| compound | symmetry | theory | result |
|---|---|---|---|
| t-barium tetrafluorostannate | - | r²SCAN+rVV10 | r.m.s. amplitude of thermal vibration of Ba along the c-axis at T = 298 K 0.116 Å; √⟨u_⊥c²⟩ of Ba at 298 K 0.107 Å; r.m.s. amplitude of thermal vibration of Sn along the c-axis at T = 298 K 0.110 Å; √⟨u_⊥c²⟩ of Sn at 298 K 0.098 Å; r.m.s. amplitude of thermal vibration of F along the c-axis at T = 298 K 0.155 Å; √⟨u_⊥c²⟩ of F at 298 K 0.145 Å |
| tetragonal KN<sub>3</sub> | I4/mcm | DFT-r2SCAN | r.m.s. amplitude of thermal vibration of K along the c-axis at T = 298 K 0.138 Å; √⟨u_⊥c²⟩ of K at 298 K 0.145 Å; r.m.s. amplitude of thermal vibration of N along the c-axis at T = 298 K 0.176 Å; √⟨u_⊥c²⟩ of N at 298 K 0.134 Å |
| Al7C3N3 | P63mc | DFT-r2SCAN | r.m.s. amplitude of thermal vibration of Al along the c-axis at T = 298 K 0.059 Å; √⟨u_⊥c²⟩ of Al at 298 K 0.062 Å; r.m.s. amplitude of thermal vibration of C along the c-axis at T = 298 K 0.062 Å; √⟨u_⊥c²⟩ of C at 298 K 0.060 Å; r.m.s. amplitude of thermal vibration of N along the c-axis at T = 298 K 0.058 Å; √⟨u_⊥c²⟩ of N at 298 K 0.064 Å |
| ordered ZnGe<sub>0.5</sub>Si<sub>0.5</sub>N<sub>2</sub> | I-42m | DFT-r2SCAN | r.m.s. amplitude of thermal vibration of N along the c-axis at T = 298 K 0.062 Å; √⟨u_⊥c²⟩ of N at 298 K 0.061 Å |
| Ni2NbBO6 | Pnma | r²SCAN+U | r.m.s. amplitude of vibration of boron parallel to the a axis at 298 K 0.065 Å; b-axis RMS displacement of B at 298 K 0.068 Å; r.m.s. amplitude of thermal vibration of B along the c-axis at T = 298 K 0.058 Å; r.m.s. amplitude of vibration of oxygen parallel to the a axis at 298 K 0.069 Å; b-axis RMS displacement of O at 298 K 0.070 Å; r.m.s. amplitude of thermal vibration of O along the c-axis at T = 298 K 0.069 Å |
| Cu<sub>2</sub>MgSnTe<sub>4</sub> | I-4 | r²SCAN+rVV10 | r.m.s. amplitude of thermal vibration of Te along the c-axis at T = 298 K 0.116 Å; √⟨u_⊥c²⟩ of Te at 298 K 0.115 Å |
| LiSr<sub>3</sub>OsO<sub>6</sub> | R-3c | DFT-r2SCAN | r.m.s. amplitude of thermal vibration of O along the c-axis at T = 298 K 0.090 Å; √⟨u_⊥c²⟩ of O at 298 K 0.089 Å |
| AuCrSnSe<sub>3</sub> | Cmcm | DFT-r2SCAN | r.m.s. amplitude of vibration of gold parallel to the a axis at 298 K 0.154 Å; b-axis RMS displacement of Au at 298 K 0.127 Å; r.m.s. amplitude of thermal vibration of Au along the c-axis at T = 298 K 0.092 Å; r.m.s. amplitude of vibration of chromium parallel to the a axis at 298 K 0.091 Å; b-axis RMS displacement of Cr at 298 K 0.111 Å; r.m.s. amplitude of thermal vibration of Cr along the c-axis at T = 298 K 0.093 Å |
| Ca<sub>2</sub>BN<sub>2</sub>Cl | Pnma | DFT-r2SCAN | r.m.s. amplitude of vibration of nitrogen parallel to the a axis at 298 K 0.104 Å; b-axis RMS displacement of N at 298 K 0.099 Å; r.m.s. amplitude of thermal vibration of N along the c-axis at T = 298 K 0.092 Å; r.m.s. amplitude of vibration of chlorine parallel to the a axis at 298 K 0.110 Å; b-axis RMS displacement of Cl at 298 K 0.108 Å; r.m.s. amplitude of thermal vibration of Cl along the c-axis at T = 298 K 0.103 Å |
| ordered Sr<sub>0.5</sub>Ca<sub>0.5</sub>TiO<sub>3</sub> | Pmc2<sub>1</sub> | DFT-r2SCAN | r.m.s. amplitude of vibration of titanium parallel to the a axis at 298 K 0.072 Å; b-axis RMS displacement of Ti at 298 K 0.064 Å; r.m.s. amplitude of thermal vibration of Ti along the c-axis at T = 298 K 0.062 Å; r.m.s. amplitude of vibration of oxygen parallel to the a axis at 298 K 0.083 Å; b-axis RMS displacement of O at 298 K 0.082 Å; r.m.s. amplitude of thermal vibration of O along the c-axis at T = 298 K 0.085 Å |
| CaMn<sub>2</sub>F<sub>6</sub> | P4<sub>2</sub>/mnm | r²SCAN+U | r.m.s. amplitude of thermal vibration of Ca along the c-axis at T = 298 K 0.087 Å; √⟨u_⊥c²⟩ of Ca at 298 K 0.109 Å; r.m.s. amplitude of thermal vibration of Mn along the c-axis at T = 298 K 0.084 Å; √⟨u_⊥c²⟩ of Mn at 298 K 0.100 Å; r.m.s. amplitude of thermal vibration of F along the c-axis at T = 298 K 0.109 Å; √⟨u_⊥c²⟩ of F at 298 K 0.139 Å |
| La<sub>2</sub>N<sub>2</sub>Se | C2/c | DFT-r2SCAN | r.m.s. amplitude of vibration of selenium parallel to the a axis at 298 K 0.079 Å; b-axis RMS displacement of Se at 298 K 0.087 Å; r.m.s. amplitude of thermal vibration of Se along the c-axis at T = 298 K 0.084 Å |
| Rb2Te2 | P-62m | r²SCAN+rVV10 | r.m.s. amplitude of thermal vibration of Rb along the c-axis at T = 298 K 0.194 Å; √⟨u_⊥c²⟩ of Rb at 298 K 0.171 Å; r.m.s. amplitude of thermal vibration of Te along the c-axis at T = 298 K 0.149 Å; √⟨u_⊥c²⟩ of Te at 298 K 0.190 Å |
| MnZrSe<sub>3</sub> | P2<sub>1</sub>/m | r²SCAN+rVV10 | r.m.s. amplitude of vibration of selenium parallel to the a axis at 298 K 0.095 Å; b-axis RMS displacement of Se at 298 K 0.096 Å; r.m.s. amplitude of thermal vibration of Se along the c-axis at T = 298 K 0.098 Å |
| CuV<sub>3</sub>O<sub>8</sub> | P-1 | DFT-r2SCAN | r.m.s. amplitude of vibration of copper parallel to the a axis at 298 K 0.081 Å; b-axis RMS displacement of Cu at 298 K 0.103 Å; r.m.s. amplitude of thermal vibration of Cu along the c-axis at T = 298 K 0.094 Å; r.m.s. amplitude of vibration of vanadium parallel to the a axis at 298 K 0.074 Å; b-axis RMS displacement of V at 298 K 0.074 Å; r.m.s. amplitude of thermal vibration of V along the c-axis at T = 298 K 0.090 Å |
| HfTaO3N | P21 | DFT-r2SCAN | r.m.s. amplitude of vibration of hafnium parallel to the a axis at 298 K 0.051 Å; b-axis RMS displacement of Hf at 298 K 0.051 Å; r.m.s. amplitude of thermal vibration of Hf along the c-axis at T = 298 K 0.051 Å; r.m.s. amplitude of vibration of tantalum parallel to the a axis at 298 K 0.050 Å; b-axis RMS displacement of Ta at 298 K 0.046 Å; r.m.s. amplitude of thermal vibration of Ta along the c-axis at T = 298 K 0.048 Å |